First-principles data

crystal  symmetry  case  expt.  functional  remark  result
LaSb2O4Br  P4/mmm, #123  -  -  GGA-PBEsol  without LO-TO splitting  maximum zone-center phonon frequency (no LO-TO splitting) 511 cm-1
Si  C2/m, #12  at 0.5 GPa  Si (diamond, Fd-3m) at ambient pressure: smallest direct gap 3.4 eV (approximate)  ωB97X  -  calculated direct band gap 5.828 eV